| Compound | Method | Remark | Adsorption free energy in the harmonic approximation at 200 °C and 10 Pa [eV] | Adsorption free energy in the harmonic approximation at 300 °C and 10 Pa [eV] | Adsorption free energy in the harmonic approximation at 400 °C and 10 Pa [eV] |
|---|---|---|---|---|---|
| HCl adsorbed on Mo/Si-terminated tetragonal MoSi2(110) | rev-vdW-DF2 | this method missed its lab check on binding energies; some starts fell apart, so it may be short-lived | 0.51 | 0.71 | 0.91 |
| AlF2I on Al/Rh-terminated RhAl(110) | r2SCAN+rVV10//rev-vdW-DF2 | the same calculation in rev-vdW-DF2 missed its lab check on binding energies; a pose with a barely broken bond is lower; some starts fell apart, so it may be short-lived | -0.92 | -0.64 | -0.37 |
| Ti(N(CH3)2)3Cp adsorbed on Si-terminated TiSi(210) (axes b < c < a) | optB88-vdW//rev-vdW-DF2 | the same calculation in rev-vdW-DF2 missed its lab check on binding energies | 0.19 | 0.51 | 0.82 |
| SiCl3CH2CHCH2 on Ni/Si-terminated NiSi(111) | optB88-vdW//rev-vdW-DF2 | the same calculation in rev-vdW-DF2 missed its lab check on binding energies | -0.35 | -0.04 | 0.27 |